Computed values

Crystal & Space group & System & Method & Remark & Result \\
\hline
WVCoN$_4$ & Imm2 & - & r2SCAN & - & mass density 7.74 g/cc; E$_{compound}$ − E$_{competing}$ phases 127 meV/atom; energy of cohesion 5.68 eV atom⁻¹ \\
VPt & P4/mmm & - & r2SCAN & - & net magnetization 0.0 μ_B/atom \\
SrKSb & P4/nmm & - & r2SCAN+rVV10 & - & compression modulus 17 GPa \\
AlBe$_8$Mn$_{16}$Si$_{23}$(001) slab & P4mm & spin-restricted & r2SCAN & - & E$_{surf}$ 2.5 J m-2 \\
Pt7Al3O6 & P-3m1 & - & r2SCAN & - & ΔE$_f$ -1.6 eV atom⁻¹ \\
nitrogen(IV) oxide(10$\bar{1}$) slab & P$\bar{1}$ & - & r2SCAN+rVV10 & - & E$_{surf}$ 0.2 J m-2 \\
MoSr$_3$Te$_5$ & P$\bar{6}$2m & - & r2SCAN & - & max. atomic moment 2.15 μ_B; saturation magnetisation μ_0M_s 0.00 T; E(lowest non-FM order) − E(FM) -99 meV per magnetic atom \\
MoAl$_2$Te$_4$ & Cmcm & - & r2SCAN+rVV10 & - & ΔE$_f$ -0.4 eV atom⁻¹ \\
RuMg & P1 & - & r2SCAN & the magnetic order is undecided & net magnetization 0.0 μ_B/atom \\
Y$_5$B & P2/c & - & r2SCAN & the magnetic order is undecided & net magnetization 0.0 μ_B/atom \\
HgZnF4 & C2/c & - & r2SCAN & - & ΔE$_f$ -2.1 eV atom⁻¹ \\
BeCdSe$_2$ & I$\bar{4}$2d & - & r2SCAN+rVV10 & - & compression modulus 66 GPa \\
AuLiTe(100) slab & F$\bar{4}$3m & - & r2SCAN+rVV10 & - & E$_{surf}$ 0.5 J m-2 \\
PbAgSc & P6$_3$/mmc & - & r2SCAN & - & ΔE$_f$ -0.3 eV atom⁻¹ \\
SrIn2RuO6 & P21 & - & r2SCAN & - & mass density 6.90 g/cc; E$_{compound}$ − E$_{competing}$ phases 120 meV/atom; energy of cohesion 4.82 eV atom⁻¹ \\
Be$_3$SiO$_4$ & C222 & - & r2SCAN & - & mean atomic volume 9 A^3/atom \\
TiGd$_3$O$_6$ & R$\bar{3}$ & - & r2SCAN+U & - & max. atomic moment 6.84 μ_B; saturation magnetisation μ_0M_s 0.00 T; E(lowest non-FM order) − E(FM) -11 meV per magnetic atom \\
tetragonal lutetium digermanate & - & - & r2SCAN & - & mass density 7.22 g/cc; E$_{compound}$ − E$_{competing}$ phases 25 meV/atom; energy of cohesion 6.07 eV atom⁻¹ \\
ordered Hf$_{0.5}$Zr$_{0.5}$Mn$_2$ & R3m & - & r2SCAN & - & mass density 8.41 g/cc; E$_{compound}$ − E$_{competing}$ phases 41 meV/atom; energy of cohesion 4.30 eV atom⁻¹; density of states at the Fermi level 0.76 per eV per atom \\
ScGa3O6 & P2/m & - & r2SCAN & - & net magnetization 0.0 μ_B/atom \\
hexagonal InFeO$_3$ & - & - & LDA+U, by the generalised Bloch theorem & - & spin-spiral wavelength λ (generalised Bloch theorem) 5 Å \\
Ga$_3$ZnMn$_4$ & C2 & - & r2SCAN & - & ΔE$_f$ -0.1 eV atom⁻¹ \\
Mn6CN2 & I41/amd & - & r2SCAN+rVV10 & - & mean atomic volume 11 A^3/atom \\
Sc4N & P2/m & - & r2SCAN & - & ΔE$_f$ -0.9 eV atom⁻¹ \\